DFT results

compound; symmetry; case; theory; remark; substitution energy E_sub [eV]
1T-PtSe2; P-3m1; Y substituting for Pt, 1 in 9; r2SCAN; doubtful: it includes the strain energy of another functional's geometry; -2.79
SrRuGe3; I4mm; point defect Cu_Ru, 1 in 5; r2SCAN; -; 0.26
Sr3Pt4Ge2; C2/m; point defect K_Sr (12-fold site), 1 in 9; r2SCAN; -; 1.82
YCu2BiO2Se2; P4mm; point defect S_Se (site 1 of 2), 1 in 8; HSE06; -; -0.08
Al6PAsSb4; P1; point defect Sn_Al (site 6 of 6), 1 in 24; HSE06; doubtful; 1.74
Ni5AsTe2; -; point defect Bi_As in a sheet, 1 in 4; PET-OMat-S (machine-learned potential); -; 0.89
Cu2HfS2Se; P-1; Br substituting for Se, 1 in 4; PET-OMAD-S (machine-learned potential); -; 0.57
η-carbide Nb3Cr3C; -; point defect Hf_Nb, 1 in 12; r2SCAN; -; -0.03